Computed values

cubic Bi2Ti2O7 in #227 | LDA (remark: doubtful) | reciprocal of the direction-averaged inverse hole effective mass 1.066 m0